Simulation summary

ordered Rb2AgSb0.5As0.5 (Amm2) by r²SCAN+rVV10 -> number of 5p electrons per antimony atom in filled states 4.5, centre of gravity of the occupied Sb 5p states with respect to the top of the valence band -0.89 eV, number of 4s electrons per arsenic atom in filled states 1.8, centre of gravity of the occupied As 4s states with respect to the top of the valence band -9.43 eV, number of 4p electrons per arsenic atom in filled states 4.5, centre of gravity of the occupied As 4p states with respect to the top of the valence band -0.88 eV
Ba2TaAs3 (barium tantalum arsenide) (Cmcm) by r²SCAN+rVV10 -> number of 5p electrons per barium atom in filled states 6.0, centroid of the occupied Ba 5p PDOS (E_F = 0) -14.08 eV, number of 5d electrons per tantalum atom in filled states 4.1, centroid of the occupied Ta 5d PDOS (E_F = 0) -2.81 eV, number of 4s electrons per arsenic atom in filled states 1.7, centroid of the occupied As 4s PDOS (E_F = 0) -10.86 eV
C4H16Cl2CuN4O8 (P-1) by r²SCAN+U+rVV10 -> number of 2p electrons per nitrogen atom in filled states 4.1, centre of gravity of the occupied N 2p states with respect to the top of the valence band -5.67 eV, number of 1s electrons per hydrogen atom in filled states 0.6, centre of gravity of the occupied H 1s states with respect to the top of the valence band -6.09 eV, number of 3d electrons per copper atom in filled states 9.3, centre of gravity of the occupied Cu 3d states with respect to the top of the valence band -3.36 eV
Au2PuBr6 (gold plutonium bromide) (C2/c) by r²SCAN+rVV10 -> number of 5d electrons per gold atom in filled states 9.7, centroid of the occupied Au 5d PDOS (E_F = 0) -2.36 eV, number of 6d electrons per plutonium atom in filled states 2.2, number of 5f electrons per plutonium atom in filled states 5.0, centroid of the occupied Pu 5f PDOS (E_F = 0) -1.89 eV, number of 4p electrons per bromine atom in filled states 5.2
HfZrCo2Ir2Zn2 (P-4m2) by r2SCAN -> number of 5d electrons per iridium atom in filled states 8.2, centroid of the occupied Ir 5d PDOS (E_F = 0) -2.85 eV, number of 3d electrons per zinc atom in filled states 9.9, centroid of the occupied Zn 3d PDOS (E_F = 0) -6.96 eV
Mg-Ag-Bi compound MgAg2Bi (P4/mmm) by r2SCAN -> number of 4d electrons per silver atom in filled states 9.9, centroid of the occupied Ag 4d PDOS (E_F = 0) -5.20 eV, number of 6s electrons per bismuth atom in filled states 1.9, centroid of the occupied Bi 6s PDOS (E_F = 0) -11.03 eV, number of 6p electrons per bismuth atom in filled states 3.8, centroid of the occupied Bi 6p PDOS (E_F = 0) -3.05 eV
As3 Mg1 Ni6 P1 (P-6m2) by r2SCAN -> number of 3p electrons per phosphorus atom in filled states 4.0, centroid of the occupied P 3p PDOS (E_F = 0) -5.80 eV
Sr2Ni3CuGe4 (P-4m2) by r2SCAN -> number of 3d electrons per nickel atom in filled states 8.9, centroid of the occupied Ni 3d PDOS (E_F = 0) -1.88 eV, number of 3d electrons per copper atom in filled states 9.7, centroid of the occupied Cu 3d PDOS (E_F = 0) -3.41 eV, number of 4s electrons per germanium atom in filled states 1.6, centroid of the occupied Ge 4s PDOS (E_F = 0) -8.70 eV